{"formula": "AuAgEu₂As₂", "sg": "P6̄m2", "case": "uniaxial [11̄00] strain of +2%", "xc": "DFT (PBEsol)", "cell parameter a [angstrom]": 4.501, "lattice parameter c [angstrom]": 7.786, "density ρ [g/cc]": 9.344, "mean nearest-neighbor separation [angstrom]": 2.786, "smallest first-neighbour distance of europium [angstrom]": 3.208, "distance from europium to the furthest atom in its first coordination sphere [angstrom]": 3.283}
{"formula": "AlCoCuMn", "sg": "F4̄3m", "xc": "hybrid DFT (HSE06)", "bulk modulus [GPa]": 116}
{"formula": "Al₂PtCa", "sg": "Cmcm", "xc": "PET-OMat-S (machine-learned potential)", "bulk modulus [GPa]": 64}
{"formula": "ZnPd₂Fe", "sg": "I4/mmm", "case": "magnetic configuration: parallel", "xc": "hybrid DFT (HSE06)", "net magnetic moment μ [μB per atom]": 0.9}
{"formula": "WMgN₂", "sg": "P6₃/mmc", "case": "(0001) plane strained biaxially by -1%", "xc": "DFT (r2SCAN)", "m_h* (harmonic average over directions) [mₑ]": 0.384, "elastic strain energy [meV per atom]": 4.996, "average in-plane normal stress (+ tensile, − compressive) [GPa]": -7.988}
{"formula": "MoWAs₂Br₂", "sg": "P3m1", "case": "(0001) plane strained biaxially by +2%", "xc": "rev-vdW-DF2", "m_h* (harmonic average over directions) [mₑ]": 4.689, "elastic strain energy [meV per atom]": 8.658, "average in-plane normal stress (+ tensile, − compressive) [GPa]": 3.398}
{"formula": "ZnCd₄SeTe₄", "sg": "Cm", "xc": "DFT (PBEsol)", "remark": "without LO-TO splitting", "highest-frequency Γ mode without LO–TO splitting [cm^-1]": 201}
{"formula": "Hf₅Ta₄Ti", "sg": "P4/mmm", "xc": "DFT-LDA", "remark": "doubtful: it includes the strain energy of another functional's geometry", "E_f [eV/atom]": 0.2}